Formula; Space group; System; Theory; Abbe number with spin-orbit coupling
PbThF8; #2; gap: HSE06, wavelength: 589, thickness: 500; an independent-particle absorption spectrum with spin-orbit coupling (PBE, with HSE06's shift); 39.4